DFT results

We ran r²SCAN on a learned potential's paths on Zn migration by the interstitial mechanism in HfTiZn2In (Amm2) (path: the easiest that leads in all three directions) and found that its 3D migration barrier is 1.76 eV.
We ran r²SCAN on a learned potential's paths on Cu migration by the vacancy mechanism in Cu2ZnSiS4 (Pc) (charge: 1, path: the easiest that leads in all three directions) and found that its 3D migration barrier is 1.04 eV.
When migration of the Te vacancy in orthorhombic SnTe (Pnma) (ion charge: -2, path: the easiest that leads in all three directions) is calculated with r²SCAN+rVV10 on a learned potential's paths, the 3D migration barrier is 1.03 eV.
When Al(i) diffusion in orthorhombic YAl (Cmcm) (path: the easiest that leads in all three directions) is calculated with r²SCAN on a learned potential's paths, the 3D migration barrier is 1.59 eV.
We ran r²SCAN on a learned potential's paths on migration of the O vacancy in orthorhombic perovskite SrZrO3 (Pnma) (ion charge: -2, path: the easiest that leads in all three directions) and found that its 3D migration barrier is 0.61 eV.
When Tm(i) diffusion in tetragonal Tm3Al2 (P4_2/mnm) (path: the easiest that leads in all three directions) is calculated with r²SCAN on a learned potential's paths, the 3D migration barrier is 0.27 eV.
When migration of the O vacancy in orthorhombic Sr3Ru2O7 (Ccce) (path: the easiest that leads in all three directions) is calculated with r²SCAN on a learned potential's paths, the 3D migration barrier is 3.15 eV.
When migration of the Pd vacancy in triclinic MgPd7Cu4 (P-1) (path: the easiest that leads in all three directions) is calculated with r²SCAN on a learned potential's paths, the 3D migration barrier is 0.85 eV.